Calculated properties

| Crystal | Case | Functional | Remark | Total energy relative to the wurtzite structure [meV per formula unit] |
|---|---|---|---|---|
| layered hexagonal GaN alloyed with Mg and W (6.25% and 2.08% of the cation sublattice, respectively), flat layers imposed | zero external stress, random alloy modelled by one Ga44Mg3WN48 SQS | GGA-PBEsol | not checked against measurements | 392.2 |